First-principles data

[PBEsol on HSE06 geometries] wurtzite GaN (P63mc), Al on Ga's site next to Ca on Ga's site, charge +1, spin 1, about C1 symmetry, nucleus: Ga with 4 N at 1.92 to 1.96 Å, 1.96 Å from the atom with the most spin, mean of 2 alike (remark: the isotropic part lacks core polarization): gallium-69 contact hyperfine constant = -29.2 MHz, axial hyperfine coupling constant b of ⁶⁹Ga (with A∥ = a + 2b) = 1.13 MHz